Computed values

When the 96 O atoms in amorphous InGaZnO4 of low density (5.53 g/cm³) (defect-free, quenched sample 1) is calculated with DFT-r2SCAN (remark: not checked against measurements; a learned potential made the glass), the O 1s XPS binding energy shift from the all-O average (initial-state approximation, mean of the 8 sites bonded to 2 Ga and 1 Zn) is 0.22 eV, the initial-state contribution to the oxygen 1s binding-energy shift, averaged over the 3 atoms bonded to 3 Ga and referenced to the average of all oxygen atoms is 0.34 eV, the O 1s XPS binding energy shift from the all-O average (initial-state approximation, mean of the 6 sites bonded to 2 In and 1 Ga) is 0.11 eV, the mean initial-state O 1s BE shift from the all-site mean for the 6 sites with 2 In, 1 Ga and 1 Zn nearest neighbours is 0.03 eV, the O 1s XPS binding energy shift from the all-O average (initial-state approximation, mean of the 3 sites bonded to 2 In and 1 Zn) is -0.49 eV and the O 1s XPS binding energy shift from the all-O average (initial-state approximation, mean of the 9 sites bonded to 2 In and 2 Zn) is -0.15 eV.

When the 12 non-hydroxyl O atoms (those within 4 Å of the defect) at interstitial H (charge -1; as a hydroxyl; nearest metals Zn at 2.2 Å, Zn at 2.4 Å, Zn at 2.4 Å, Zn at 2.4 Å and Zn at 2.4 Å) in amorphous In-Zn-O with In:Zn = 1:3 is calculated with DFT-r2SCAN (remark: not checked against measurements; a learned potential made the glass; it may ionize in a larger cell; metals trap two of the electrons, and in HSE06 such forms are almost never as stable as charge +1; without the cell's charged background, about 0.2 eV higher per unit of positive charge), the mean initial-state O 1s core-level shift (CLS) in binding energy vs. the same atoms without the defect is -0.02 eV.

When the 13 O atoms (those within 4 Å of the defect) at an O vacancy (charge 0; the missing O was bonded to 4 In; nearest metals In at 1.9 Å, In at 2.1 Å, In at 2.3 Å, In at 3.0 Å and Ga at 3.2 Å) in amorphous In-Ga-O with In:Ga = 3:1 is calculated with DFT-r2SCAN (remark: not checked against measurements; a learned potential made the glass; it may ionize in a larger cell), the mean initial-state O 1s core-level shift (CLS) in binding energy vs. the same atoms without the defect is -0.02 eV.

When the 12 non-hydroxyl O atoms (those within 4 Å of the defect) at interstitial H (charge +1; as a hydroxyl; nearest metals In at 2.5 Å, Ga at 2.6 Å, In at 2.7 Å, In at 2.7 Å and In at 2.8 Å) in amorphous InGaZnO_x (In/Ga/Zn molar ratio 3/1/1) is calculated with DFT-r2SCAN (remark: not checked against measurements; a learned potential made the glass; without the cell's charged background, about 0.2 eV higher per unit of positive charge), the mean initial-state O 1s core-level shift (CLS) in binding energy vs. the same atoms without the defect is 0.14 eV.

When the 14 non-hydroxyl O atoms (those within 4 Å of the defect) at interstitial H (charge +1; as a hydroxyl; nearest metals Ga at 2.4 Å, In at 2.5 Å, Ga at 2.5 Å, Zn at 2.6 Å and Ga at 2.9 Å) in amorphous InGaZnO_x (In/Ga/Zn molar ratio 2/2/1) is calculated with DFT-r2SCAN (remark: not checked against measurements; a learned potential made the glass; without the cell's charged background, about 0.2 eV higher per unit of positive charge), the mean initial-state O 1s core-level shift (CLS) in binding energy vs. the same atoms without the defect is 0.18 eV.

When the 17 O atoms (those within 4 Å of the defect) at an O vacancy holding two H (charge 0; as two H on metals; the missing O was bonded to 1 In, 1 Ga and 2 Zn; nearest metals In at 1.9 Å, Ga at 2.0 Å, Zn at 2.1 Å, Zn at 2.2 Å and Zn at 3.6 Å) in amorphous InGaZnO_x (In/Ga/Zn molar ratio 2/1/1) is calculated with DFT-r2SCAN (remark: not checked against measurements; a learned potential made the glass), the mean initial-state O 1s core-level shift (CLS) in binding energy vs. the same atoms without the defect is 0.04 eV.

We ran DFT-r2SCAN on the 96 O atoms in amorphous In-Ga-Zn oxide (In:Ga:Zn = 3:1:2) (defect-free, quenched sample 4) (remark: not checked against measurements; a learned potential made the glass) and found that its O 1s XPS binding energy shift from the all-O average (initial-state approximation, mean of the 4 sites bonded to 2 Ga and 1 Zn) is -0.10 eV, its O 1s XPS binding energy shift from the all-O average (initial-state approximation, mean of the 3 sites bonded to 1 Ga and 3 Zn) is 0.35 eV, its O 1s XPS binding energy shift from the all-O average (initial-state approximation, mean of the 9 sites bonded to 2 In and 1 Ga) is -0.13 eV, its mean initial-state O 1s BE shift from the all-site mean for the 6 sites with 2 In, 1 Ga and 1 Zn nearest neighbours is 0.23 eV, its O 1s XPS binding energy shift from the all-O average (initial-state approximation, mean of the 5 sites bonded to 2 In and 1 Zn) is -0.55 eV and its O 1s XPS binding energy shift from the all-O average (initial-state approximation, mean of the 12 sites bonded to 2 In and 2 Zn) is 0.03 eV.

When the model's 107 O atoms bonded to two Si in the amorphous SiO2 in a stack of SiO2 on (001) silicon (model 4) is calculated with PBEsol on HSE06 geometries (remark: atoms' shifts narrowly missed their lab check; one small model of the interface), the avg. initial-state O 1s CLS vs. mean BE in the a-SiO2 interior is 0.01 eV, the lowest initial-state shift ΔEB of the O 1s level relative to its mean in the interior of the amorphous SiO2 is -0.25 eV and the upper end of the range of initial-state O 1s binding-energy shifts from the average line inside the a-SiO2 is 0.47 eV.

We ran DFT-r2SCAN on the 13 O atoms (those within 4 Å of the defect) at an O vacancy (charge +2; the missing O was bonded to 1 In, 1 Ga and 2 Zn; nearest metals Zn at 2.3 Å, Zn at 2.3 Å, Ga at 2.9 Å, Ga at 3.2 Å and In at 3.7 Å) in amorphous In-Ga-Zn oxide (In:Ga:Zn = 4:2:3) (remark: not checked against measurements; a learned potential made the glass; includes a lasting rearrangement of the glass; without the cell's charged background, about 0.2 eV higher per unit of positive charge) and found that its mean initial-state O 1s core-level shift (CLS) in binding energy vs. the same atoms without the defect is 0.09 eV.

When the model's 4 O atoms bonded to one Al and one Si in the amorphous SiO2 on the channel's upper face in a stack of Al2O3/SiO2 on Si(001) is calculated with PBEsol on HSE06 geometries (remark: atoms' shifts narrowly missed their lab check; one small model of the interface), the mean O 1s binding energy shift in the initial-state approximation with respect to the average line position within the amorphous SiO2 on top of the channel is -0.78 eV, the lowest initial-state O 1s binding energy relative to its average within the amorphous SiO2 film on the top face of the channel is -1.08 eV and the max ΔBE_initial(O 1s) vs. the interior average of a-SiO2 on the upper channel surface is -0.49 eV.

When the 13 O atoms (those within 4 Å of the defect) at an O vacancy (charge 0; the missing O was bonded to 3 In and 1 Zn; nearest metals In at 1.9 Å, In at 2.0 Å, In at 2.4 Å, Zn at 2.7 Å and Ga at 3.6 Å) in amorphous InGaZnO_x (In/Ga/Zn molar ratio 4/1/1) is calculated with DFT-r2SCAN (remark: not checked against measurements; a learned potential made the glass; it may ionize in a larger cell), the mean initial-state O 1s core-level shift (CLS) in binding energy vs. the same atoms without the defect is 0.05 eV.

When the 11 O atoms (those within 4 Å of the defect) at an O vacancy (charge +2; the missing O was bonded to 3 In and 1 Ga; nearest metals In at 2.3 Å, In at 2.3 Å, Ga at 2.5 Å, In at 2.6 Å and In at 3.4 Å) in amorphous InGaZnO_x (In/Ga/Zn molar ratio 5/1/3) is calculated with DFT-r2SCAN (remark: not checked against measurements; a learned potential made the glass; without the cell's charged background, about 0.2 eV higher per unit of positive charge), the mean initial-state O 1s core-level shift (CLS) in binding energy vs. the same atoms without the defect is 0.19 eV.